Simulation summary

Within HSE06 on r2SCAN geometries, an O atom (bonded to 4 Zn; 3.03 Å from the defect) at an O vacancy (charge 0; the missing O was bonded to 4 Zn; nearest metals Zn at 1.6 Å, Zn at 1.7 Å, Zn at 1.8 Å, Zn at 1.8 Å and Ga at 3.5 Å) in amorphous multicomponent oxide with In, Ga and Zn cations in a mole ratio of 1:1:4 (remark: such values missed their lab check; a learned potential made the glass) is found to have a quadrupole coupling C_Q of ¹⁷O of 3.35 MHz. Within GGA-PBEsol, the band of the bend of OH bonded to two Al (mixed with the Si-O stretch of O bonded to two Al and Si; the higher in wavenumber of 2 such; 7 modes per cell) at the reacting site before the step O-SiMe3* + ZnEt2 → O-ZnEt* + SiMe3Et (earlier: SiMe3(NMe2) binds at O-H and loses NMe2 as HNMe2) on (0001)-oriented α-Al2O3 with a hydroxylated surface (15.3 bridging OH sites/nm²) (cell covering 1.4 square nanometres) (remark: such values missed their lab check in r2SCAN+rVV10) is found to have a harmonic wavenumber (intensity-weighted mean) of 896 cm-1. Within HSE, a complex of added fluorine and a trivalent carbon center (back-bonded to three Si) near the interface in structural model 2 of SiO2-covered polar-face 4H-SiC (1.0 Å deep in 4H-SiC, interface 2, C-face (000-1) 4H-SiC/SiO2) (remark: one site in one model; shallow levels aren't counted; a lower structure may be missing) is found to have a stable charge across the gap of 4H-SiC of 0.00 e. Ir diffusion by exchange with a vacancy in molybdenum monocarbide (MoC) (No. 187) (substitutional on the C site, paired with V_C) was studied in PBEsol on r2SCAN geometries (remark: not checked against measurements; an upper bound; activation energies built on it missed their lab check), where its migration barrier (within the (001) plane) equals 3.18 eV, its upper bound on the migration barrier (in all three dimensions) equals 4.59 eV and its top of the highest hop in which the guest moves (above the lowest guest-vacancy pair) equals 1.50 eV. Within HSE06 ΔSCF on r2SCAN geometries, a Zn atom (neighbours O at 1.87, 1.96, 2.05 and 2.07 Å; nearest metal Ga at 2.89 Å; 2.5 Å from the defect) at interstitial H (charge +1; as a hydroxyl; nearest metals Zn at 2.5 Å, Zn at 2.5 Å, Zn at 2.5 Å, Zn at 2.8 Å and Zn at 2.8 Å) in a-Ga-Zn-O (cation ratio Ga:Zn = 1:2) (remark: not checked against measurements; a learned potential made the glass; without the cell's charged background, about 0.2 eV higher per unit of positive charge) is found to have a core-level Zn 2p binding-energy shift (relative to its element's mean in the defect-free film) of 0.57 eV. An O atom (bonded to 2 In and 1 Ga; 2.75 Å from the defect) at an O vacancy with one H 3.6 Å away (charge -1; as H on metal; the missing O was bonded to 3 In; the metals nearest to the vacant site are Ga at 1.7 Å, In at 1.7 Å, In at 2.3 Å, In at 3.1 Å and In at 3.1 Å) in amorphous multicomponent oxide with In, Ga and Zn cations in a mole ratio of 3:1:1 was studied in r²SCAN (remark: not checked against measurements; a learned potential made the glass; it may ionize in a larger cell; metals trap two of the electrons, and in HSE06 such forms are almost never as stable as charge +1; without the cell's charged background, about 0.2 eV higher per unit of positive charge; with the core hole its sign may differ), where its initial-state O 1s binding-energy shift (relative to its element's mean in the defect-free film) equals -0.05 eV and its initial-state O 1s binding-energy shift (relative to the same atom without the defect) equals -0.02 eV. Within r2SCAN+rVV10, a shorted capacitor of wurtzite AlN (0001) between Al(111) electrodes (8 cation planes thick, fcc Al strained to fit the film, abrupt single-domain model, polarized from bottom to top, with one N vacancy in the layer of cation plane 2 from the bottom, one per 58 Å², neutral cell, planes counted from the interface that the polarization points away from) (remark: not checked against measurements; an electrode reconstructed) is found to have a density of states at the Fermi level in cation plane 1 of 0.0042 per eV per cation, a density of states at the Fermi level in cation plane 2 of 0.0012 per eV per cation, a density of states at the Fermi level in cation plane 3 of 9.5e-05 per eV per cation, a density of states at the Fermi level in cation plane 4 of 1.3e-05 per eV per cation, a density of states at the Fermi level in cation plane 5 of 3.9e-05 per eV per cation and a density of states at the Fermi level in cation plane 6 of 0.00033 per eV per cation. Within DD-r2SCAN, an Ag-for-Ga substitution in gallium(III) phosphide (GaP) (total magnetic moment 2 μB for q = 0 and 1 μB for q = -1) (remark: the spin is unsure) is found to have a mass-weighted displacement ΔQ between the charge states (0/-1) of 1.71 amu^½ Å and a largest displacement of an atom between the charge states (0/-1) of 0.07 Å. Within r2SCAN+rVV10, the reaction Si-O-H* + GaMe3 → Si-O-GaMe2* + CH4 (next cycle's ligand exchange; following O-H* + SiCl4 → O-SiCl3* + HCl and then O-SiCl3* + H2O → O-SiCl2(OH)* + HCl and then O-SiCl2(OH)* + H2O → O-SiCl(OH)2* + HCl and then O-SiCl(OH)2* + H2O → O-Si(OH)3* + HCl; the grafted Si is bonded to one O of the surface) on (101) surface of α-cristobalite SiO2 with 4.9 Q³ silanols per nm² (calculated in a cell of 1.63 square nanometers) (remark: charges from the smooth valence density) is found to have a Bader charge of the reacting O atom at the transition state of -1.49 e, a Bader charge of the reacting H atom at the transition state of 0.53 e, a Bader charge of the reacting Ga atom at the transition state of 1.38 e and a Bader charge of the reacting C atom at the transition state of -0.44 e. An O atom (bonded to 2 In and 2 Zn at 1.96 to 2.16 Å) in a-In-Zn-O (cation ratio In:Zn = 1:2) (defect-free quenched configuration #3) was studied in HSE06 on r2SCAN geometries (remark: such values missed their lab check; a learned potential made the glass), where its quadrupole coupling C_Q of ¹⁷O equals 1.87 MHz. The reaction Zn-O + NH3 → Zn-NH2 + H-O of one molecule with one Zn-O bond in glassy ZnSnO3 (for one 1.92 Å Zn–O bond chosen for a low-energy transition state, attacked Zn bonded to 4 O, leaving O bonded to 2 Zn and 1 Sn at 123° and 125° to that bond) was studied in r2SCAN+rVV10 (remark: barely checked against measurements; a learned potential made the glass; other bonds change too; probably about 0.2 eV too low, to judge by coupled cluster on molecules; the search is unsure in glasses with a metal; the attacked bond doesn't fully break), where its transition-state energy (relative to the free gas and the empty glass) equals 0.85 eV. the reaction AlH(CH3)2* → Al(CH3)2* + H* on Al-terminated γ-TiAl(110) precovered with 17.5 F per nm² (1.37 nm² cell) was studied in harmonic transition-state theory on rev-vdW-DF2 (remark: this method missed its lab check on clean surfaces' barriers; the surface itself rearranges; the layer has a lower arrangement that the search missed; the barrier may be too high, as the path starts above the reactants' lowest state; the layer rearranges into a higher form than its reference, and a lower one may exist; the search may have missed a lower arrangement of the layer; may include a further rebuilding of the surface), where its log10 of the backward rate constant in s⁻¹ (300 °C, per site at unit coverages) equals -3.9. Within r2SCAN on HSE06 geometries, a defect pair of a N-for-As substitution and a S-for-As substitution in gallium(III) arsenide (GaAs) (Q = 0, S = 1/2, point group ~Cs) (remark: this charge is never the stable one; probably depends on the cell's size) is found to have a net spin on all the As atoms of 0.33 electrons, a net spin on all the Ga atoms of 0.53 electrons, a net spin on all the N atoms of 0.09 electrons and a net spin on all the S atoms of 0.05 electrons. Bi on Zr's site in amorphous Ru50Zr50 (mean over sites) was studied in r²SCAN (remark: a learned potential made the glass), where its Bader charge of Bi equals -0.25 e, its Bader volume of Bi equals 24.1 Å³, its magnetic moment of Bi equals 0 μB and its distance from Bi to its nearest atom equals 2.80 Å. The ligand transfer F* + SiH4 → H* + SiH3F, which hands H to a top Ga atom (originally bonded to 3 F and 2 O) on β-Ga2O3(010) slab with a fluorinated surface holding 11.6 F per nm² (simulation cell with a 1.37 nm² cross-section parallel to the surface) was studied in transition-state theory on rev-vdW-DF2//r2SCAN+rVV10 (remark: r2SCAN+rVV10 missed its lab check on barriers; the surface is metastable, as it has a lower form), where its log10 of the rate of crossing the barrier in s⁻¹ (from the gas at 1 Torr, per free site, 150 °C) equals 2.5, its log10 of the rate of crossing the barrier in s⁻¹ (from the gas at 1 Torr, per free site, 250 °C) equals 2.6, its log10 of the rate of crossing the barrier in s⁻¹ (from the gas at 1 Torr, per free site, 350 °C) equals 2.6, its log10 of the rate constant of crossing the barrier in s⁻¹ (from the adsorbed state, 150 °C) equals 6.9, its log10 of the rate constant of crossing the barrier in s⁻¹ (from the adsorbed state, 250 °C) equals 8.0 and its log10 of the rate constant of crossing the barrier in s⁻¹ (from the adsorbed state, 350 °C) equals 8.7. Within r2SCAN+rVV10, In-Lu codoped zincblende AlN with 4.17% and 4.17% of the cations replaced, respectively (0 GPa, Al44In2Lu2N48 quasirandom supercell, single configuration) (remark: not checked against measurements) is found to have a lattice constant a of 4.420 Å.